Compound; Symmetry; Functional; Result
C24H32CdN4O14S2; P-1; r2SCAN+rVV10; "mean Bader charge on nitrogen atoms -1.33 e; mean Bader charge on hydrogen atoms 0.35 e; mean Bader charge on cadmium atoms 1.40 e; mean Bader charge on carbon atoms 0.19 e; mean Bader charge on oxygen atoms -1.33 e; mean Bader charge on sulfur atoms 3.38 e"
AuSr2N; R-3m; r2SCAN shifted to the HSE06 gap; "refractive index in the long-wavelength limit 2.99; electronic contribution to the dielectric constant 8.94; refractive index at a wavelength of 589 nm 3.67; long-wavelength refractive-index anisotropy 0.012; birefringence at a wavelength of 589 nm 0.497; direct-transition absorption onset at α = 1 × 10⁴ cm⁻¹ 1.21 eV"
CuSrBa2; Cmcm; r2SCAN+rVV10; "resistivity–mean free path product along the worst axis 38.2 ×10⁻¹⁶ Ω m²; charge-current spin polarization Pj 13 %"
Sn4In3MgSr2; P-4m2; DFT-r2SCAN; "interband imaginary permittivity ε″ at 3 eV 17; interband imaginary permittivity ε″ at 5 eV 3.9"
SmFe3B4O12; R32; r2SCAN+U; "minimum B–O interatomic distance 1.37 Å; minimum Fe–O interatomic distance 1.97 Å; minimum Sm–O interatomic distance 2.38 Å"
Zn3Hf2; Cmcm; DFT-r2SCAN; "bare Drude plasma energy 3.90 eV; minimum unscreened ħω_p over polarizations 2.37 eV; position of the lowest plasmon resonance 16.30 eV; plasmonic quality factor −ε1/ε2 at 633 nm 0.08; solar absorptance αs (opaque) 46 %; visible transmittance T_vis at a film thickness of 10 nm 36 %"
SrPtZn; P4/nmm; DFT-r2SCAN; "reflectivity for light of wavelength 450 nm 46 %; reflectivity for light of wavelength 550 nm 61 %; reflectivity for light of wavelength 633 nm 62 %; reflectivity for light of wavelength 650 nm 61 %"
AgTlSO4; P63; DFT-r2SCAN; "Tl 6s electron count per atom (filled states) 1.9; VBM-referenced center of mass of the occupied Tl 6s partial DOS -2.86 eV; Tl 6p electron count per atom (filled states) 0.5; VBM-referenced center of mass of the occupied Tl 6p partial DOS -4.11 eV; Ag 4d electron count per atom (filled states) 9.9; VBM-referenced center of mass of the occupied Ag 4d partial DOS -1.16 eV"
ZnSr3ON2; P4/mmm; DFT-r2SCAN; bulk modulus K 78 GPa
Ta9O21(AsO4); I-4; DFT-r2SCAN; elastic stiffness C16 -69.6 GPa
GaVTi2C; P4/mmm; DFT-r2SCAN; resistivity–mean free path product along the worst axis 78.4 ×10⁻¹⁶ Ω m²
Sr4AuN; I41/a; DFT-r2SCAN; "4d-projected local density of states at the Fermi level per eV per strontium atom 0.35; 5d-projected local density of states at the Fermi level per eV per gold atom 0.026; 2p-projected local density of states at the Fermi level per eV per nitrogen atom 0.16"